Calculated properties

We ran r2SCAN on vacancy-assisted diffusion of substitutional zinc on beryllium sites in wurtzite BeO (path: the lowest for long-range travel within one plane, charge -2) (remark: a rival form or path lies close; not checked against measurements) and found that its energy barrier to migration with the cell volume changed hydrostatically by -1.5% is 1.699 eV, its energy barrier to migration with the cell volume changed hydrostatically by +1.5% is 1.705 eV, its migration energy at -2% biaxial strain in the (001) plane is 1.707 eV, its migration energy at +2% biaxial strain in the (001) plane is 1.671 eV, its lowest migration barrier over all orientations with uniaxial stress along [100] giving -1% strain is 1.641 eV and its lowest migration barrier over all orientations with uniaxial stress along [100] giving +1% strain is 1.658 eV.
When S migration by the vacancy mechanism in wurtzite ZnO [P63mc] (path: the lowest for long-range travel within one plane, on O's site, paired with a vacancy of O, charge +2) is calculated with r2SCAN (remark: a rival form or path lies close; not checked against measurements), the energy barrier to migration with the cell volume changed hydrostatically by -1.5% is 1.425 eV, the energy barrier to migration with the cell volume changed hydrostatically by +1.5% is 1.555 eV, the migration energy at -2% biaxial strain in the (001) plane is 1.326 eV, the migration energy at +2% biaxial strain in the (001) plane is 1.648 eV, the lowest migration barrier over all orientations with uniaxial stress along [100] giving -1% strain is 1.410 eV and the lowest migration barrier over all orientations with uniaxial stress along [100] giving +1% strain is 1.472 eV.
When vacancy-assisted diffusion of substitutional silver on platinum sites in Pt (path: the lowest for long-range travel) is calculated with PBEsol (remark: a rival form or path lies close; this method missed its lab check), the energy barrier to migration with the cell volume changed hydrostatically by -1.5% is 1.378 eV, the energy barrier to migration with the cell volume changed hydrostatically by +1.5% is 1.247 eV, the Em at -2% biaxial (111) in-plane strain, most favourable orientation is 1.289 eV, the Em at +2% biaxial (111) in-plane strain, most favourable orientation is 1.204 eV, the lowest migration barrier over all orientations with uniaxial stress along [100] giving -1% strain is 1.260 eV and the lowest migration barrier over all orientations with uniaxial stress along [100] giving +1% strain is 1.216 eV.
When interstitial germanium (Ge_i) diffusion in GaAs (path: the lowest for long-range travel, charge 0) is calculated with r2SCAN (remark: this method missed its lab check), the energy barrier to migration with the cell volume changed hydrostatically by -1.5% is 0.754 eV, the energy barrier to migration with the cell volume changed hydrostatically by +1.5% is 0.805 eV, the Em at +2% biaxial (001) in-plane strain, most favourable orientation is 0.955 eV, the lowest migration barrier over all orientations with uniaxial stress along [110] giving -1% strain is 0.852 eV and the lowest migration barrier over all orientations with uniaxial stress along [110] giving +1% strain is 0.851 eV.
When vacancy-assisted diffusion of substitutional molybdenum on tungsten sites in W (path: the lowest for long-range travel) is calculated with PBEsol (remark: a rival form or path lies close; this method missed its lab check), the energy barrier to migration with the cell volume changed hydrostatically by -1.5% is 1.757 eV, the energy barrier to migration with the cell volume changed hydrostatically by +1.5% is 1.721 eV, the Em at -2% biaxial (110) in-plane strain, most favourable orientation is 1.628 eV, the Em at +2% biaxial (110) in-plane strain, most favourable orientation is 1.593 eV, the lowest migration barrier over all orientations with uniaxial stress along [100] giving -1% strain is 1.737 eV and the lowest migration barrier over all orientations with uniaxial stress along [100] giving +1% strain is 1.726 eV.
We ran r2SCAN on Be migration by the vacancy mechanism in CaF2 [Fm-3m] (path: the lowest for long-range travel, on Ca's site, paired with a vacancy of Ca, charge -2) (remark: a rival form or path lies close; not checked against measurements) and found that its energy barrier to migration with the cell volume changed hydrostatically by -1.5% is 1.768 eV, its energy barrier to migration with the cell volume changed hydrostatically by +1.5% is 1.625 eV, its Em at -2% biaxial (001) in-plane strain, most favourable orientation is 1.602 eV, its Em at +2% biaxial (001) in-plane strain, most favourable orientation is 1.433 eV, its lowest migration barrier over all orientations with uniaxial stress along [110] giving -1% strain is 1.665 eV and its lowest migration barrier over all orientations with uniaxial stress along [110] giving +1% strain is 1.657 eV.
When S migration by the interstitial mechanism in 3C-SiC [F-43m] (path: the lowest for long-range travel, charge 0) is calculated with r2SCAN (remark: depends on the cell's size; not checked against measurements), the energy barrier to migration with the cell volume changed hydrostatically by -1.5% is 1.315 eV, the energy barrier to migration with the cell volume changed hydrostatically by +1.5% is 1.284 eV, the Em at -2% biaxial (001) in-plane strain, most favourable orientation is 1.273 eV, the Em at +2% biaxial (001) in-plane strain, most favourable orientation is 1.242 eV, the lowest migration barrier over all orientations with uniaxial stress along [110] giving -1% strain is 1.306 eV and the lowest migration barrier over all orientations with uniaxial stress along [110] giving +1% strain is 1.379 eV.
We ran RPBE on Ag migration by the vacancy mechanism in Ni [Fm-3m] (path: the lowest for long-range travel, on Ni's site, paired with a vacancy of Ni) (remark: this method missed its lab check) and found that its energy barrier to migration with the cell volume changed hydrostatically by -1.5% is 1.141 eV, its energy barrier to migration with the cell volume changed hydrostatically by +1.5% is 1.078 eV, its Em at -2% biaxial (111) in-plane strain, most favourable orientation is 1.158 eV, its Em at +2% biaxial (111) in-plane strain, most favourable orientation is 1.057 eV, its lowest migration barrier over all orientations with uniaxial stress along [100] giving -1% strain is 1.075 eV and its lowest migration barrier over all orientations with uniaxial stress along [100] giving +1% strain is 1.049 eV.